Simulation summary

cubic Al2RuCu (space group Fm-3m, No. 225)
functional: r2SCAN
resistivity at 300 K: 10.2 μΩ cm

rhombohedral Au2In3Sb (space group R3m, No. 160)
functional: r2SCAN
resistivity at 300 K: 19.7 μΩ cm

rhombohedral La2Rh3Ge (space group R-3m, No. 166), in the Y2Rh3Ge lattice
functional: PBEsol
resistivity at 300 K: 24.6 μΩ cm

Nb2RuMo (space group C2/m)
functional: PBEsol
resistivity at 300 K: 11.0 μΩ cm